First-principles data

Calculations on GeSi$_{10}$C [P3m1] (biaxially strained by +0.75% in the (11$\bar{2}$0) plane) with r2SCAN yield a lowest optical phonon at the zone centre (negative if imaginary) of 69.99 cm⁻¹.
Calculations on CuInGeS$_4$ [I$\bar{4}$] with LDA yield a calculated band gap of 1.19 eV.
With SevenNet-0 (machine-learned potential), we obtain for AsRhF$_6$ [R$\bar{3}$] an energy of formation of -1.71 eV per atom.
With HSE06+BSE, we obtain for Sr2GeO4 [I4/mmm] (+1% biaxial strain in the (001) plane) a refractive index at 589 nm with excitons of 2.049.